Compound	Space group	Method	Result
K2FeF5·H2O	C2/c, no. 15	r2SCAN+U shifted to the HSE06 gap	absorption threshold for vertical transitions at α = 1 μm⁻¹ 5.52 eV; calculated E_onset − E_g 0.39 eV; absorption threshold for vertical transitions at α = 10 μm⁻¹ 6.38 eV; 589 nm absorption coefficient due to k-conserving transitions 0.00 per μm; limiting efficiency of a 0.5-micrometre-thick solar cell based on the direct absorption spectrum 0.0 %
PaGeSe3	Pmc21, no. 26	r2SCAN+rVV10	m_e*[100] 1.1 m_e; electron effective mass m_e* along the c direction 12 m_e; electron effective mass along [010] 20 m_e